Formula  Symmetry  Case  Functional  Remark  Result
ordered BaSe0.5Te0.5  Pmmn  -  HSE06 hybrid DFT  -  lattice constant a 4.815 angstrom; unit-cell parameter b 6.868 angstrom; lattice parameter c 9.694 angstrom; crystal density 4.986 g cm⁻³; average nearest-neighbor distance 3.352 angstrom; shortest nearest-neighbor distance 3.310 angstrom
CsMnBiCl6  P312  neutral Cs interstitial, 27-atom cell, from the pure elements  r2SCAN meta-GGA  doubtful: it includes the strain energy of another functional's geometry  E_f -0.92 eV
Hf3AlCN  P-3m1  neutral Hf interstitial, 48-atom cell, from the pure elements  r2SCAN meta-GGA  -  E_f 1.97 eV
PbTi2SnO6  Amm2  H_i^{×} center, 30-atom cell  DFT-LDA  doubtful  total spin magnetic moment of the cell 0.000 μB; largest on-site spin moment 0.000 μB
Pa3P4  I-43d  neutral Pa vacancy, 28-atom cell, Pa-rich  revTPSS  doubtful: it includes the strain energy of another functional's geometry  E_f 4.41 eV
CoAg  P-6m2  -  SOGGA  -  density of electronic states g(E) within roughly 0.4 eV on either side of the Fermi level 0.798 states/eV per atom; degree of spin polarisation around E_F -56.93 %; largest on-site spin moment 1.728 μB
Y2AuAg3(110) slab  P4mm  7.8 Å film  DFT (PBEsol)  -  E_vac − E_F 3.68 eV
ordered Mg0.25Cd0.25Zn0.5O  P-42m  Bi_Mg center, 1 in 4  DFT-LDA  doubtful: it includes the strain energy of another functional's geometry  energy of substitution 4.53 eV
LaY2Ni4Zn2  C2/m  -  DFT (PBEsol)  -  lattice constant a 9.642 angstrom; unit-cell parameter b 4.112 angstrom; lattice parameter c 8.066 angstrom
Cs2SnBr4I2  I4/mmm  (100) surface, 11.9 Å film  HSE06 hybrid DFT  -  γ_surf 0.07 J/m^2
TlFeF6  R-3  -  DFT-LDA  -  largest on-site spin moment 4.062 μB
ordered W0.75Mo0.25STe  Cm  2D slab, 1 layer  HSE06 hybrid DFT  -  theoretical electronic band gap 1.77 eV